We ran r²SCAN on GaZn3Ir2 (space group C2/c, No. 15) and found that its formation energy is -0.26 eV atom⁻¹.
We ran r2SCAN+rVV10 on ThPbTl2Se4 (space group P2/m, No. 10) and found that its energy above hull (E_hull) is 7 meV atom⁻¹, its atomisation energy per atom is 4.23 eV atom⁻¹, its calculated density is 7.81 g/cm^3 and its spin-orbit-corrected formation energy per atom is -1.044 eV atom⁻¹.
We ran r²SCAN on Zr2SeS2 (space group C2/m, No. 12) and found that its DOS(EF) is 0.47 per eV per atom.
We ran r2SCAN+rVV10 on ZrOTe (space group P4/nmm) and found that its computed SOC-corrected minimum direct gap is 0.88 eV.
We ran r2SCAN+rVV10 on SnGaBr3 (space group R3c, No. 161) and found that its mh* (ab plane) is 0.96 mₑ and its mh* (∥ c) is 5.4 mₑ.
When C12H12BrP (space group C2/m) is calculated with r2SCAN+rVV10 shifted to the HSE06 gap, the refractive index (589 nm, 4° from c) is 1.74, the refractive index at 589 nm nearly normal to the bc plane is 1.90 and the refractive index at 589 nm for light polarized along b is 1.98.
We ran r²SCAN on RhNb6Ta3 (space group P2_1/m, No. 11) and found that its tantalum 5d density of states at the Fermi energy per eV per tantalum atom is 0.81, its niobium 4d density of states at the Fermi energy per eV per niobium atom is 0.83 and its rhodium 4d density of states at the Fermi energy per eV per rhodium atom is 0.39.
When PuCuLiSe3 (space group Cmcm, No. 63) is calculated with r2SCAN shifted to the HSE06 gap, the computed onset energy in excess of the band gap Eg is 0.28 eV, the photon energy hν at the 10 per micron onset of direct absorption is 1.04 eV and the maximum theoretical PV efficiency for a 0.5-micrometer-thick absorber (direct absorption only) is 18.1 %.
We ran r²SCAN on AlZr4 (space group I4/m, No. 87) and found that its imaginary part of the interband dielectric function at 3 eV is 15 and its imaginary part of the interband dielectric function at 5 eV is 7.8.
We ran r²SCAN on Ta3NbZn8 (space group P3m1) and found that its electric field gradient (EFG) Vzz at niobium nuclei is -1.08 ×10²¹ V/m², its η of the EFG at Nb is 0.00, its unsigned quadrupole coupling constant (QCC) of Nb is 8.33 MHz and its highest NQR transition frequency for Nb is 1.39 MHz.
We ran r²SCAN on RhY6P2S3 (space group C2/m, No. 12) and found that its ħω_p (intraband, unscreened) is 2.41 eV, its minimum unscreened plasma energy over polarizations is 1.81 eV, its first (lowest) plasmon energy is 16.39 eV, its fraction of incident sunlight absorbed by an opaque specimen is 59 %, its daylight transmittance of a 10 nm film is 49 % and its hyperbolic spectral bandwidth Δ(ħω) is 0.00 eV.
When RhCdTeO6 (space group P-31c, No. 163) is calculated with HSE, the maximum absolute site-projected moment within Rh spheres is 0.54 Bohr magnetons and the maximum absolute site-projected moment within O spheres is 0.13 Bohr magnetons.